Q: What does r2SCAN+rVV10 give for a (010)-oriented NaWS3 surface (P-1, triclinic)?
A: The surface formation energy is 0.2 J/m².

Task: estimate the r2SCAN+rVV10 result for MnTaN2 (Cmcm).
Answer: largest atomic magnetic moment 3.33 μ_B, μ0M 0.00 T, magnitude of the spin polarization at the Fermi level 0.00 % and energy advantage of parallel spin alignment over the best alternative arrangement -9 meV per magnetic atom

Q: What does r2SCAN+rVV10 give for ScAl3N4 (Cm, monoclinic)?
A: The rigidity modulus is 89 GPa and the Young's modulus is 230 GPa.

Q: What does DFT (r2SCAN) give for Ag2Ru2O7 (C2/c, monoclinic)?
A: The largest atomic magnetic moment is 0.94 μ_B, the μ0M is 0.00 T and the magnitude of the spin polarization at the Fermi level is 25 %.